Computed values

TaRh2 (Cmmm), -0.75% biaxial strain in the (100) plane / r2SCAN / volume: 14.8 Å³/atom
WTaCSi (#160) / PBEsol / volume: 13.3 Å³/atom
Ru3Ir3Ti2 (#164) / HSE12s+SOC / volume: 13.9 Å³/atom
Pb3In3Ir4 (#10) / rMS-RPBEl / volume: 20.6 Å³/atom
GaAlN2 (#164) / SevenNet-l3i5 (machine-learned potential) / volume: 9.1 Å³/atom
CuBaSb (#194) / vdW-DF-cx / volume: 28.2 Å³/atom
Bi2Zn4CsAs (#123) / LDA / volume: 25.3 Å³/atom
PtPd2CoTe6 (#148), at 2 GPa / r2SCAN / volume: 22.7 Å³/atom
TiPdNi2Ge2 (P4mm) / HSE06 / volume: 13.9 Å³/atom
TiVPtSe6 (Cm) / rev-vdW-DF2 / volume: 21.2 Å³/atom
Si2C3 (#44), at 2 GPa / r2SCAN+rVV10 / volume: 10.1 Å³/atom
AlCu4Mg3 (#139) / PET-MAD-S 1.6 (machine-learned potential) / volume: 14.5 Å³/atom